monoclinic HfO2 (P21/c), interstitial Cu, net spin 1 μB at charge 0 and 0 μB at charge -1 by DD-r2SCAN (remark: one charge is never the lowest (negative U); the host also self-traps holes; such values missed their lab check) → emission width at 0 K (hole capture at charge -1) 0.51 eV